First-principles data

We ran HSE06 hybrid DFT on a Ta interstitial defect in monoclinic hafnia in P2$_1$/c (charge -2, spin 1/2, about C1 symmetry, nucleus: Hf with 7 O at 2.09 to 2.26 Å, 2.86 Å from the atom with the most spin) (remark: hardly checked against measurements for such a metal; this charge is never the stable one; the orbital term is left out, and may be large; the isotropic part lacks core polarization) and found that its isotropic hyperfine coupling constant of ¹⁷⁷Hf is -13.9 MHz and its dipolar ¹⁷⁷Hf hyperfine coupling constant T (A∥ = a$_{iso}$ + 2T) is -1.97 MHz.